First-principles data

β-Si$_3$N$_4$, oxygen at the nitrogen position, charge state -2, total spin 1/2, N site with CN = 3 (avg. N–Si 1.74 Å), point group ≈ C1 / hybrid DFT (HSE06) (remark: this charge is never the stable one) / sum of N atomic spin populations 0.26 electrons / sum of O atomic spin populations 0.05 electrons / sum of Si atomic spin populations 0.68 electrons